First-principles data

compound & symmetry & system & theory & remark & result \\
\hline
HfO2 & Pca21 & Sr on Hf's site next to a vacancy of O, charge +1, spin 1/2, on the O site with 3 Hf at a mean 2.10 Å, about C1 symmetry, nucleus: O with 3 Hf at 2.12 to 2.16 Å and 1 Sr at 2.72 Å, 2.66 Å from the atom with the most spin & DD-PBE0 on HSE06 geometries & this charge is never the stable one; the electron may be partly the host's own; the sign means little, as η is near 1 & quadrupole coupling eQVzz/h of ¹⁷O 1.65 MHz \\
ordered Hf$_{0.5}$Zr$_{0.5}$O$_{2}$ & Pc & $\mathrm{W_{Hf}}$-$\mathrm{O_{i}}$ associate, polar orthorhombic phase, Hf and Zr in alternate (001) planes, charge -1, spin 1/2, about C1 symmetry, nucleus: O with 1 W at 1.99 Å, 1 Hf at 2.11 Å and 1 Zr at 2.16 Å, part of the defect, 1.99 Å from the atom with the most spin & r2SCAN on HSE06 geometries & - & quadrupole coupling eQVzz/h of ¹⁷O -3.45 MHz; net spin on the atom (in its Voronoi cell) 0.052 electrons \\